Calculated properties

[HSE06 ΔSCF on r2SCAN+rVV10 geometries] clean bixbyite In2O3(111) surface, surface In atom (bonded to 5 O, and to F of the adsorbate; 0.8 Å below the adsorbate-free surface's top heavy atom; one of 2 alike) beside reacted XeF2 (split into FXe (on O) and F (on In)), surface coverage 0.56 nm⁻² (remark: its lab check passed, but had no case like this; its calibration, in a metal, may not carry over; other products may be lower): BE(In 3d5/2) relative to E_vac of the surface prior to adsorption (single-line experimental calibration) = 449.55 eV